Simulation summary

| formula | system | functional | remark | result |
|---|---|---|---|---|
| otherwise H-covered Si(111) | reaction Si2H6(g) → SiH3* + SiH3* (dissociative adsorption) at two neighbouring top atoms (bare Si and bare Si), 1.15 nm² cell | HSE06-D3(BJ)//r2SCAN+rVV10 | not checked against measurements | binding energy before reaction (negative if bound) -0.53 eV; energy change on going from the separated reactants to the product -3.03 eV |
| bilayer-stepped 4H-SiC(0001), otherwise H-saturated | reaction H(g) + Cl* → HCl(g) (abstraction by a radical) at a surface C atom at a step's edge, a neighbouring C bears H, 2.62 nm² cell | ωB97M-V//r2SCAN+rVV10 with a CCSD(T) cluster correction | not checked against measurements | binding energy before reaction (negative if bound) 0.02 eV; reaction energy with both reactants and products at infinite separation -1.27 eV; product-complex energy relative to the separated reactants (products adsorbed, not yet desorbed) -1.45 eV; energy cost of desorbing the gaseous product from the surface 0.18 eV |
| F-terminated Si₀.₅Ge₀.₅(100)-(2×1) surface with one F per dimer atom | etch step (*Ge)2SiF2 + HF(g) → (*Ge)SiF3 + *GeH (HF breaking the Si-Ge back bond; once the site has reacted with 1 F2), at a site where one Si atom starts bonded to F at 1.58, F at 1.59, Ge at 2.37, Ge at 2.37 Å, 1.22 nm² cell | RPBE//r2SCAN+rVV10 | not checked against measurements; one random arrangement of the alloy | initial-state adsorption energy E_ads (negative values indicate binding) -0.08 eV; energy change from the separated reactants to the product -0.50 eV |
| amorphous SiO₂ surface bearing 1.4 free OH groups per square nanometer | etch step (*O)3SiF + HCl(g) → (*O)2SiClF + *OH (HCl breaking the Si-O back bond), at the Si that starts bonded to F at 1.58, O at 1.63, O at 1.63 and O at 1.65 Å, whose 1.65 Å bond breaks, 1.45 nm² cell | HSE06-D3(BJ)//r2SCAN+rVV10 | not checked against measurements; one patch of a glass that a learned potential made; one site of one small amorphous model; the surface is metastable, as it has a lower form | binding energy of the reactant to the surface (negative if bound) -0.47 eV |